Calculated properties

* trigonal Al9AgMoW [No. 149]: DFT (PBEsol) elastic constant C33 258.9 GPa, elastic constant C44 86.92 GPa, Poisson's ratio (Hill average) 0.330, longitudinal speed of sound in a polycrystal 5.886 km/s, transverse speed of sound in a polycrystal 2.967 km/s, elastic Debye temperature 398.6 K
* tetragonal InLaAlSr [No. 99]: DFT (PBEsol) elastic constant C33 53.57 GPa, elastic constant C44 37.85 GPa, Drude plasma energy (mean over directions) 3.533 eV, Drude plasma energy (in the basal plane) 3.287 eV, Drude plasma energy (along c) 3.979 eV, resistivity times mean free path, ρλ (mean over directions) 19.24 10⁻¹⁶ Ω m²